With HSE, we obtain for Rb2AgTlI4 (P2/m, monoclinic) a crystal density of 4.554 g/cm³, an average nearest-neighbor distance of 3.236 Å, a unit-cell parameter a of 8.544 Å, a unit-cell parameter b of 5.202 Å, a lattice constant c of 8.567 Å and a conventional unit cell angle β of 108.4 deg.
Calculations on Cd4SSe2Te (R3m) (-2% biaxial strain in the (10-10) plane) with GGA-PBEsol yield a lowest zone-center optical phonon frequency (negative if imaginary) of 21.07 cm⁻¹.
Calculations on Ga4AlBN6 (R3) (at 6 GPa) with GGA-PBEsol yield a lowest zone-center optical phonon frequency (negative if imaginary) of 160.7 cm⁻¹.
With r²SCAN, we obtain for SrBaNI (P-3m1, trigonal) a lowest zone-center optical phonon frequency (negative if imaginary) of 33.18 cm⁻¹ and an in-plane (⊥ c) lattice thermal conductivity at 300 K of 1.816 W/(m·K).
Calculations on Cs2P2SO5 (Imm2, orthorhombic) (-2% biaxial strain in the (001) plane) with r²SCAN yield a longest S bond length in the first coordination shell of 2.137 Å and a lattice strain Δd/d_0 of the (001) planes of 1.697 %.
With r²SCAN, we obtain for strontium scandate (SrSc2O4) (Ama2, orthorhombic) (+0.5% biaxial strain in the (010) plane) a longest Sr bond length in the first coordination shell of 2.754 Å and a lattice strain Δd/d_0 of the (010) planes of -0.491 %.
Calculations on NbZn (P2_1/m, monoclinic) (on the lattice of MoZn) with AM05 (remark: doubtful) yield an average v_F of 3.755 10⁵ m/s.
Calculations on IrPdCuAl (F-43m, cubic) (-0.5% uniaxial strain along [110]) with GGA-PBEsol yield a computed electronic band gap of 0.0 eV.